First-principles data

[PET-OMat-S (machine-learned potential)] MgZnO2 [P4/mmm]: formation energy referenced to the Fm-3m phases of MgO and ZnO = -7.157 meV/atom
[PBE+D3(BJ)] GaInTe₂ [P-6m2, No. 187], Cl_Te defect (next to 3 Ga), substitution level 1/16: calculated HOMO-LUMO gap = 0.000 eV, calculated largest energy gap near the Fermi level = 0.237 eV
[PBE+SOC] beta-Sn (100) surface [I4₁/amd, No. 141], film thickness 17.3 Å (remark: doubtful: it includes the strain energy of another functional's geometry): γ_surf = 0.37 J/m^2 [observed: Sn (I41/amd): mean surface energy 0.68 J/m² (polycrystal)]
[optB86b-vdW] InS [P6₃/mmc, No. 194], sheet, 2-layer slab: valence band maximum below the vacuum level = 6.27 eV
[DFT (PBEsol)] SnGe₃Si₂N₈ [Pm, No. 6], Vac_N[0] defect (site 8 of 8), periodic cell with 28 atoms (remark: doubtful): total spin moment per cell = 0.281 Bohr magnetons, maximum local spin moment = 0.014 Bohr magnetons
[DFT (LDA)] Al₃La, (0001) film, approx. thickness 9 Å, Au instead of the outermost Al: average DOS within approximately ±0.2 eV of the Fermi level = 0.651 states/eV per atom
[PBEsol+D3(BJ)] alpha-GaAgO₂, S_O defect, substitution level 1/14 (remark: doubtful: it includes the strain energy of another functional's geometry): energy of substitution = 2.60 eV
[DFT (PBEsol)] GaTi₂ (10-10) surface [P6₃/mmc, No. 194], film thickness 3.9 Å: work function = 4.01 eV